crystal & case & functional & remark & thermodynamic energy threshold E$_{thr}$ at 0 K [eV] \\
\hline
the gas-phase ion-pair formation e⁻ + Ta(NtBu)Br2 → Ta(NtBu)Br⁺ + Br⁻ + e⁻ & - & r²SCAN-D4//ωB97X-D3(BJ) & not checked against measurements & 8.20 \\
gas-phase electron-impact dissociative ionization CH$_{2}$(SiCl$_{3}$)$_{2}$ + e⁻ → Cl⁺ + SiCl$_{3}$CH$_{2}$SiCl$_{2}$ + 2e⁻ & parent molecule: bis(trichlorosilyl)methane & CCSD(T)//ωB97X-D3(BJ) & not checked against measurements & 17.68 \\
the gas-phase dissociative electron attachment e⁻ + SiH2=NH → SiH2N + H⁻ & parent molecule: silanimine & B2GP-PLYP-D3(BJ)//ωB97X-D3(BJ) & not checked against measurements & 4.14 \\
gas-phase dissociative electron attachment e⁻ + TaCl3(OMe) → TaCl3 + OCH3⁻ & - & PBE0-D3(BJ)//ωB97X-D3(BJ) & not checked against measurements; a ground state's spin is unsure & 3.05 \\
gas-phase electron-impact dissociative ionization HONO + e⁻ → H⁺ + NO$_{2}$ + 2e⁻ & parent molecule: nitrous acid & PBE0-D3(BJ)//ωB97X-D3(BJ) & - & 16.67 \\
the gas-phase dissociative electron attachment e⁻ + HfCp2Br2 → HfCp2Br + Br⁻ & - & PBE0-D3(BJ)//ωB97X-D3(BJ) & not checked against measurements & 0.66 \\
gas-phase ion-pair formation e⁻ + Zr(OiPr)2 → Zr(OiPr)⁺ + OiPr⁻ + e⁻ & - & ωB97M-V//ωB97X-D3(BJ) & not checked against measurements; a ground state's spin is unsure; spin-contaminated & 9.11 \\
the gas-phase dissociative ionization e⁻ + MoO2I2 → MoO2I⁺ + I + 2 e⁻ & - & PBE0-D3(BJ)//ωB97X-D3(BJ) & not checked against measurements & 11.90 \\
gas-phase dissociative ionization e⁻ + SiPhF3 → SiF3⁺ + Ph + 2 e⁻ & - & r²SCAN-D4//ωB97X-D3(BJ) & not checked against measurements & 13.60 \\
gas-phase ion-pair formation e⁻ + c-C4H2F6 → C4H2F5⁺ (SMILES F[C]1CC(F)(F)C1(F)F) + F⁻ + e⁻ & parent molecule: 1,1,2,2,3,3-hexafluorocyclobutane & B2GP-PLYP-D3(BJ)//ωB97X-D3(BJ) & not checked against measurements & 10.55 \\
CO⁺ + Ru(CO)(NH$_{3}$) + 2e⁻ fragmentation channel of gas-phase Ru(CO)$_{2}$(NH$_{3}$) under electron impact & - & r²SCAN-D4//ωB97X-D3(BJ) & not checked against measurements & 16.11 \\
the gas-phase dissociative electron attachment e⁻ + ZrClBr → ZrCl⁻ + Br & - & PBE0-D3(BJ)//ωB97X-D3(BJ) & not checked against measurements & 3.68 \\